TiO2 (Fm-3m), on the lattice of ZrO2; r²SCAN; lowest q = 0 optical phonon frequency ν_opt (minus sign if imaginary): -243.2 cm⁻¹
Cu2O3Sr (Cmmm); r²SCAN; lowest q = 0 optical phonon frequency ν_opt (minus sign if imaginary): 121.2 cm⁻¹
hcp Rh (P63/mmc), at 1.5 GPa; MEAM (force field); lowest q = 0 optical phonon frequency ν_opt (minus sign if imaginary): 172.4 cm⁻¹
Al4MgN6Sn (Cm); PET-OMAD-S (machine-learned potential); lowest q = 0 optical phonon frequency ν_opt (minus sign if imaginary): 169.3 cm⁻¹
CGe3 (Cm); PBE; lowest q = 0 optical phonon frequency ν_opt (minus sign if imaginary): 59.01 cm⁻¹
Al8Ni2PtRu (C2); PET-OMat-S (machine-learned potential); lowest q = 0 optical phonon frequency ν_opt (minus sign if imaginary): 86.43 cm⁻¹
ordered K0.5Na0.5LiSe (P4mm); PET-OMat-S (machine-learned potential); lowest q = 0 optical phonon frequency ν_opt (minus sign if imaginary): 76.27 cm⁻¹
In3Li (Pm-3m); LDA; lowest q = 0 optical phonon frequency ν_opt (minus sign if imaginary): 63.14 cm⁻¹